Al in place of one N atom 0.8 Å below the N-terminated ε-TaN(10-11) surface, Al relaxes off the site / rev-vdW-DF2 / closest aluminum–tantalum contact distance: 2.69 angstrom